DFT results

bare Ru(0001), reaction Ru(tmm)(CO)3 → Ru(tmm)(CO)3* (between the inhibitors; Ru(tmm)(CO)3 = tricarbonyl(trimethylenemethane)ruthenium) at a full inhibitor layer of acetylacetone (enol) (bound by Hacac → C5H7O2* + ½ H2; 2.5 per nm²), less one molecule per cell,, 1.57 nm² cell / optB88-vdW//r²SCAN+rVV10 (remark: not checked against measurements; the top may be a constrained point on the way into the layer) / energy of the transition state with respect to the separated reactants: -0.48 eV / activation barrier relative to the adsorbed state: 0.37 eV
bare TiN(100), reaction MoOF4 → MoOF3* + F* at a full inhibitor layer of acetylacetone (enol) (bound by Hacac → C5H7O2* + ½ H2; 3.4 per nm²), 1.78 nm² cell / optB88-vdW//r²SCAN+rVV10 (remark: not checked against measurements) / energy of the transition state with respect to the separated reactants: 0.03 eV / ΔE_TS, inhibited minus uninhibited surface, each at its best site: 3.58 eV / reaction energy before product desorption, relative to the separated reactants: -1.32 eV
clean W(110), reaction HfCl4 → HfCl3* + Cl* at a full inhibitor layer of (dimethylamino)trimethylsilane (bound by SiMe3(NMe2) → SiC5H14N* + ½ H2; 2.0 per nm²), less one molecule per cell,, 1.48 nm² cell / optB88-vdW//r²SCAN+rVV10 (remark: not checked against measurements) / energy of the transition state with respect to the separated reactants: -3.09 eV / activation barrier relative to the adsorbed state: 0.27 eV / ΔE_TS, inhibited minus uninhibited surface, each at its best site: -0.65 eV / reaction energy before product desorption, relative to the separated reactants: -3.14 eV
normal-density amorphous SiO2 generated by bond switching, reaction Si-O + NH3 → Si-NH2 + H-O of one molecule with one Si-O bond, at one 1.62 Å bond picked as typical, with the attacked Si bonded to 4 O, and the leaving O to 2 Si at an angle of 157° to the bond / r²SCAN on r²SCAN+rVV10 geometries (remark: barely checked against measurements; the glass is a bond-switching model; probably about 0.2 eV too low, to judge by coupled cluster on molecules) / transition-state energy relative to the gas-phase molecule and pristine glass: 2.23 eV / E_TS − E(lowest state of the molecule beside the bond): 2.23 eV
a-Ta2O5, reaction Ta-O + NH3 → Ta-NH2 + H-O of one molecule with one Ta-O bond, at one 2.04 Å bond picked for a low transition state, with the attacked Ta bonded to 6 O, and the leaving O to 2 Ta at an angle of 159° to the bond / PBE0-D3(BJ) on r²SCAN+rVV10 geometries (remark: barely checked against measurements; a learned potential made the glass; other bonds change too; probably about 0.2 eV too low, to judge by coupled cluster on molecules; the search is unsure in glasses with a metal; the attacked bond doesn't fully break; includes a lasting rearrangement of the glass; a higher saddle may lie on the way) / transition-state energy relative to the gas-phase molecule and pristine glass: -0.02 eV
clean Cu(111), reaction [C4H10O3P]* + Ru(tmm)(CO)3 → [C4H10O3P]Ru(tmm)(CO)2* + CO (Ru(tmm)(CO)3 = tricarbonyl(trimethylenemethane)ruthenium) at a full inhibitor layer of butylphosphonic acid (bound by BuPO3H2 → PC4H10O3* + ½ H2; 5.4 per nm²), less one molecule per cell,, 1.48 nm² cell / rev-vdW-DF2//r²SCAN+rVV10 (remark: not checked against measurements; from a constrained structure, not a true saddle; the products lie above the transition state; the reference layer relaxed to a lower form; the top may be a constrained point on the way into the layer) / energy of the transition state with respect to the separated reactants: 2.78 eV
amorphous Si3N4 with 4.3 NH2 and 4.3 NH per nm², reaction Ru(dmbd)(CO)3 → Ru(dmbd)(CO)2* + CO (Ru(dmbd)(CO)3 = tricarbonyl(2,3-dimethylbutadiene)ruthenium) at a full inhibitor layer of acetic acid (bound by AcOH + NH2* → C2H3O2* + NH3; 4.3 per nm²), less one molecule per cell,, 1.16 nm² cell / optB88-vdW//r²SCAN+rVV10 (remark: not checked against measurements; an unconfirmed saddle; its edge-sharing tetrahedra may be unusually reactive; one patch of a glass that a learned potential made; the slab has a lower form) / energy of the transition state with respect to the separated reactants: 0.98 eV / activation barrier relative to the adsorbed state: 1.93 eV / ΔE_TS, inhibited minus uninhibited surface, each at its best site: 0.22 eV
a-SiC:H with 42 at.% H (modeled as Si40C44H60), reaction Si-Si + H2 → Si-H + H-Si of one molecule with one Si-Si bond, at one 2.41 Å bond picked as typical, with the attacked Si bonded to 3 C and 1 Si, and the leaving Si to 3 C and 1 Si at angles of 100°, 104° and 118° to the bond / rev-vdW-DF2 on r²SCAN+rVV10 geometries (remark: barely checked against measurements; the glass is a bond-switching model; other bonds change too; probably about 0.2 eV too low, to judge by coupled cluster on molecules; the highest of 4 saddles; the search may have missed a lower form) / transition-state energy relative to the gas-phase molecule and pristine glass: 3.92 eV
AlN(0001) with 0.75 ML NH2 + 0.25 ML NH3 on the surface Al atoms, reaction Ru(acac)2(CO)2 → Ru(acac)2(CO)* + CO (Ru(acac)2(CO)2 = bis(acetylacetonato)dicarbonylruthenium), 1.00 nm² cell / optB88-vdW//r²SCAN+rVV10 (remark: r2SCAN+rVV10 missed its lab check on barriers; the polar slab has an unscreened field) / energy of the transition state with respect to the separated reactants: 1.04 eV
amorphous Al2O3 with 7.2×10¹⁴ OH/cm², reaction [C2H3O2]* + MoO2Cl2 → Cl* + [C2H3O2]MoO2Cl* at a full inhibitor layer of acetic acid (bound by AcOH + OH* → C2H3O2* + H2O; 5.4 per nm²), less one molecule per cell,, 1.11 nm² cell / HSE06-D3(BJ)//r²SCAN+rVV10 (remark: not checked against measurements; one patch of a glass that a learned potential made; the reference layer relaxed to a lower form; the slab has a lower form) / energy of the transition state with respect to the separated reactants: 0.23 eV / activation barrier relative to the adsorbed state: 1.45 eV / reaction energy before product desorption, relative to the separated reactants: -0.24 eV
a-Si2N2O, reaction Si-N + NH3 → Si-NH2 + H-N of one molecule with one Si-N bond, at one 1.75 Å bond picked as typical, with the attacked Si bonded to 4 N, and the leaving N to 3 Si at angles of 90° and 151° to the bond / r²SCAN on r²SCAN+rVV10 geometries (remark: barely checked against measurements; a learned potential made the glass; other bonds change too; probably about 0.2 eV too low, to judge by coupled cluster on molecules; the highest of 2 saddles; leaves out any barrier to the bond's final parting) / transition-state energy relative to the gas-phase molecule and pristine glass: 3.32 eV
amorphous HfO2 with 6.7 OH per nm², reaction O-H* + HfCp2Me2 → O-Hf(C5H5)2Me* + CH4 (HfCp2Me2 = bis(cyclopentadienyl)dimethylhafnium) at a full inhibitor layer of trimethoxy(propyl)silane (bound by Si(nPr)(OMe)3 + H* → SiC5H13O2* + CH4O; 2.5 per nm²), less one molecule per cell,, 1.19 nm² cell / r²SCAN+rVV10 (remark: not checked against measurements; one patch of a glass that a learned potential made) / energy of the transition state with respect to the separated reactants: 0.39 eV / activation barrier relative to the adsorbed state: 1.44 eV / ΔE_TS, inhibited minus uninhibited surface, each at its best site: 0.83 eV / reaction energy before product desorption, relative to the separated reactants: -1.62 eV / ΔE_rxn (separated reactants → separated products): -1.69 eV
clean Mo(110), reaction [C4H9S]* + GaMe3 → Me* + [C4H9S]GaMe2 (GaMe3 = trimethylgallium) at a full inhibitor layer of butanethiol (bound by BuSH → C4H9S* + ½ H2; 5.9 per nm²), less one molecule per cell,, 1.54 nm² cell / r²SCAN+rVV10 (remark: not checked against measurements; from a constrained structure, not a true saddle; the top may be a constrained point on the way into the layer) / energy of the transition state with respect to the separated reactants: 0.83 eV / activation barrier relative to the adsorbed state: 1.20 eV
amorphous SiBCN with 8 at.% H (Si28B24N54C8H10 model), reaction Si-C + H2 → Si-H + H-C of one molecule with one Si-C bond, at one 1.82 Å bond picked for a low transition state, with the attacked Si bonded to 3 N and 1 C, and the leaving C to 1 B and 2 Si at angles of 106° and 133° to the bond / PBE0-D3(BJ) on r²SCAN+rVV10 geometries (remark: barely checked against measurements; the glass is a bond-switching model; other bonds change too; this glass's gap and easiest reactions may be those of defects; probably about 0.2 eV too low, to judge by coupled cluster on molecules; the attacked bond doesn't fully break; counted from a lower form of the glass) / transition-state energy relative to the gas-phase molecule and pristine glass: 1.35 eV
native cobalt oxide, modelled as wurtzite CoO(0001) with 5.7 bridging OH/nm², reaction OH* + BuSH → SBu* + H2O (BuSH = butanethiol), 1.40 nm² cell / r²SCAN+rVV10 (remark: this method missed its lab check on barriers) / energy of the transition state with respect to the separated reactants: -1.02 eV
fluorosilicate glass (SiOF) with 7% F (modelled as Si36F8O68), reaction Si-O + HF → Si-F + H-O of one molecule with one Si-O bond, at one 1.63 Å bond picked for a low product, with the attacked Si bonded to 4 O, and the leaving O to 2 Si at an angle of 123° to the bond / r²SCAN+rVV10 (remark: barely checked against measurements; the glass is a bond-switching model; probably about 0.2 eV too low, to judge by coupled cluster on molecules) / transition-state energy relative to the gas-phase molecule and pristine glass: 0.73 eV / E_TS − E(lowest state of the molecule beside the bond): 1.18 eV